Simulation summary

r2SCAN run on AlCl₂O₆P₂Rb (P3̄m1) finished: r2SCAN electronic dielectric constant = 2.36
r2SCAN run on CsCl-type CsH (Pm3̄m) finished: r2SCAN electronic dielectric constant = 3.36